With r2SCAN meta-GGA, we obtain for Mg$_{2}$ZrSn (space group P4/nmm, #129) a V/N of 22.1 A^3/atom.
Calculations on the (0001) surface of Nb5W3 (space group R-3m) with r2SCAN meta-GGA yield a surface energy per unit area of 2.71 J/m^2.
Calculations on InTi4S8 (space group F-43m) with r2SCAN meta-GGA yield a magnetic moment per atom of 0.00 μB/atom.
Calculations on GeVO(PO$_{4}$) (space group P2$_{1}$/c, #14) with r2SCAN+U yield a ΔH$_{f}$ of -2.20 eV atom⁻¹.
With r2SCAN+U, we obtain for CuMg$_{14}$ZnO$_{16}$ (space group Pmmm, #47) a site magnetic moment (max.) of 0.67 μ_B, a μ$_{0M}$ of 0.00 T and a min(E$_{non}$-FM) − E$_{FM}$ of -23 meV per magnetic atom.
With HSE06, on the structure from r2SCAN, of the electrons alone, at long wavelengths, we obtain for Sc2V3O8 (space group C2/m) a birefringence δ of 1.315 and an optical index n of 2.672.
With r2SCAN+rVV10, we obtain for LaVO$_{4}$ (lanthanum vanadate) (space group I4$_{1}$/a, #88) a density of 5.27 g/cc, an E$_{hull}$ (compound itself excluded from the hull) of -164 meV/atom and a cohesive energy per atom of 6.74 eV atom⁻¹.
With Boltzmann equation in r2SCAN, we obtain for SnVO$_{4}$ (space group I4$_{1}$md, #109) (temperature: 300) a mean fractional phonon linewidth ⟨Γ/ω⟩ at T = 300 K from r²SCAN of 7.8 % and a relative coherence contribution to the lattice thermal conductivity at 300 K (BTE, r2SCAN) of 31.13 %.
With r2SCAN meta-GGA, we obtain for NiTaO$_{4}$ (space group P2/c, #13) a shear modulus of elasticity of 83 GPa and a Young's modulus E of 219 GPa.
Calculations on Sc$_{4}$IrIn$_{3}$ (space group P4/mmm, #123) with r2SCAN meta-GGA (remark: the magnetic order is undecided) yield a magnetic moment per atom of 0.00 μB/atom.
With Boltzmann equation in r2SCAN, with S's mass set to 16, we obtain for PbFCl-type zirconium oxysulfide (temperature: 300, grain: 20, mass of: S, mass: 16.0) a share of κ$_{lat}$ due to interband phonon tunnelling at 300 K (r2SCAN, Boltzmann equation, mass substitution on one element) of 1.42 %, a four-phonon contribution to the total scattering rate of heat-carrying phonons at 300 K with one element's mass modified (BTE, r2SCAN) of 2.5 %, a mean free path Λ$_{50}$ at which the normalized cumulative κ$_{lat}$ reaches 0.5 (r²SCAN BTE, one element's mass modified, T = 300 K) of 47.9 nm, a lattice thermal conductivity along the a axis at 300 K from the Boltzmann transport equation in r2SCAN with the atomic mass of one element changed of 20.43 W/mK, a κ$_{L}$ along b at 300 K (r2SCAN, phonon BTE, modified mass for one element) of 20.43 W/mK and a κ$_{ph}$ ∥ c (300 K, phonon BTE, DFT-r2SCAN, modified mass for one element) of 12.82 W/mK.
With r2SCAN meta-GGA, we obtain for the (118) surface plane of TaMo$_{4}$ (space group I4/mmm, #139) a surface energy per unit area of 3.29 J/m^2.
Calculations on HfZr$_{5}$N$_{3}$ (space group Cmmm, #65) with isotropic Eliashberg theory in r2SCAN yield a superconducting critical temperature T$_{c}$ from the isotropic Eliashberg equations of 0.6 K.
With HSE06 hybrid DFT, we obtain for AgBi$_{2}$Se$_{3}$Cl (space group P2$_{1}$/m, #11) a calculated direct band gap of 1.65 eV.
With HSE06 hybrid DFT, we obtain for olivine-type Ca$_{2}$SiSe$_{4}$ (remark: without LO-TO splitting) a highest phonon wavenumber at q = 0 (without LO–TO splitting) of 449 cm^-1.
With r2SCAN meta-GGA, we obtain for Ge2TeSe (space group P21/m) a V/N of 26.2 A^3/atom.
With r2SCAN+rVV10, we obtain for the (10$\bar{1}$1) surface plane of titanium silicon carbide MAX phase a surface energy per unit area of 2.60 J/m^2.
Calculations on the (11-1) surface of CdGeO3 (space group C2/c) with r2SCAN meta-GGA yield a surface energy per unit area of 0.87 J/m^2.
Calculations on MgMnGe2O6 (space group R3) with HSE06, on the structure from r2SCAN+U yield an optical permittivity ε$_{opt}$ of 3.58.
With r2SCAN+U, we obtain for AgCuF4 (space group P21/c) a V/N of 13.2 A^3/atom.
With r2SCAN+rVV10, we obtain for Cd$_{2}$GeSe$_{4}$ (space group I$\bar{4}$2m, #121) a ΔH$_{f}$ of -0.54 eV atom⁻¹.
With anisotropic Eliashberg theory in r2SCAN, we obtain for Ta2Si (space group I4/mcm) a r2SCAN superconducting critical temperature from the anisotropic Eliashberg equations of 0.4 K.
With Boltzmann equation in r2SCAN, we obtain for CaGa$_{2}$Te$_{4}$ (space group I422, #97) (temperature: 300) a Tr(κ$_{L}$)/3 at 300 K from DFT (r2SCAN) and the Boltzmann transport equation of 1.07 W/mK, a lattice thermal conductivity along the least conductive direction at 300 K (r2SCAN) of 0.626 W/mK, a κ$_{L}$,max/κ$_{L}$,min at 300 K (r2SCAN, BTE) of 3.11, an average relative linewidth ⟨Γ/ω⟩ at 300 K from the r2SCAN phonon Boltzmann equation of 4.10 % and a relative coherence contribution to the lattice thermal conductivity at 300 K (BTE, r2SCAN) of 10.19 %.
With r2SCAN+rVV10, we obtain for Cu$_{2}$MgSiSe$_{2}$S$_{2}$ (space group C2, #5) a compression modulus of 77 GPa.
With HSE06 hybrid DFT, we obtain for BiScO3 (space group C2/c) a static dielectric constant ε$_{0}$ of 30.1.
With r2SCAN+rVV10, we obtain for BaAl$_{2}$Se$_{2}$S$_{2}$ (space group Cccm, #66) a V/N of 27.0 A^3/atom.
Calculations on Zr2TaC2 (space group R-3m) with r2SCAN meta-GGA yield a ΔH$_{f}$ of -0.77 eV atom⁻¹.
With full matrix elements in PBEsol, on HSE06's bands, we obtain for RbTl$_{2}$NbO$_{4}$ (space group Imm2, #44) an electron mobility μ$_{e}$ (full matrix elements) of 15 cm2/V·s.
With Boltzmann equation in the hybrid HSE06, we obtain for GaV$_{3}$O$_{8}$ (space group Cm, #8) (remark: without scattering by spins) a HSE06 anisotropy ratio (max/min) of the lattice thermal conductivity at 300 K of 1.86, a smallest principal value of the lattice thermal conductivity tensor at 300 K (HSE06) of 3.80 W/mK and a direction-averaged lattice thermal conductivity κ$_{lat}$ at 300 K from the HSE06 phonon BTE of 4.96 W/mK.
Calculations on Mo$_{5}$B$_{6}$ (space group Cmmm, #65) with r2SCAN meta-GGA yield a V/N of 9.8 A^3/atom.
Calculations on TiSn4O10 (space group P-421m) (carriers: holes) with HSE06 hybrid DFT yield a HSE06 hole effective mass along the lightest direction of 1.92 m0, an assured hole density-of-states effective mass (HSE06) of 2.68 m0, a valence band complexity factor N$_{v}$*K* from HSE06 of 0.9, an assured valence-band Fermi surface complexity factor N$_{v}$*K* from HSE06 of 0.9 and a minimum vertical separation between the two highest valence bands near the VBM (HSE06) of 0.39 eV.
Calculations on TiV$_{3}$B$_{8}$ (space group P6/mmm, #191) with r2SCAN meta-GGA yield a shear modulus of elasticity of 260.8 GPa and a Young's modulus E of 600 GPa.